Computed values

DFT-PBEsol gives BaTeP2O8 (C2/m) an electron effective mass of 1.39 m₀.
DFT (r2SCAN) gives Cu2TiF6 (P-31m, No. 162) (remark: doubtful) an electron effective mass of 3.97 m₀.
rev-vdW-DF2 gives MnTe2 (manganese ditelluride) (Fd-3m, No. 227) (remark: doubtful: differences from other cells or methods may come from unequal k-meshes, smearings or other settings) a spin polarization P close to the Fermi level of -10.76 %.
PBEsol+SOC predicts that CoPd (R-3m, No. 166) has a magnetic moment per atom of 1.07 Bohr magnetons per atom. In the lab, CoPd (phase not stated) shows a saturation moment per atom of 1.16 μB.
DFT-PBEsol predicts that TiRu2MoN4 (P-3m1) (at 3 GPa) has a mean atomic volume of 9.6 Å3/atom.
SevenNet-l3i5 (machine-learned potential) predicts that ordered ScTe0.5Se0.5 (R3m, No. 160) (55% unlike-species pairs, R3m ordering) has a relative energy vs. the R3m ordering with 40% heteroatomic pairs of 11.46 meV per atom.
DFT-PBEsol predicts that Ta4ReWMnV (Pmm2, No. 25) has a ΔE_f of -0.19 eV per atom.
DFT-PBEsol predicts that AgAuSnO2 (C2/c, No. 15) (remark: doubtful) has a mean electronic dielectric constant ε_∞ of 10.35 and a long-wavelength refractive index n_∞ averaged over polarisation directions of 3.216.
DFT (r2SCAN) predicts that YRh2P2 (P4/nmm) (+1% uniaxial strain along [001]) has a mean atomic volume of 15.9 Å3/atom.
r2SCAN+rVV10 gives cubic perovskite TlNiF3 (biaxial ε_∥ = +1%, (110) plane) a theoretical band gap of 2.70 eV.
SevenNet-0 (machine-learned potential) predicts that Ag4Zn2TiGeSe8 (C2, No. 5) has a ΔE_f of -0.46 eV per atom.
hybrid DFT (HSE06) gives Rb4BeAsP (P1, No. 1) a theoretical band gap of 1.45 eV.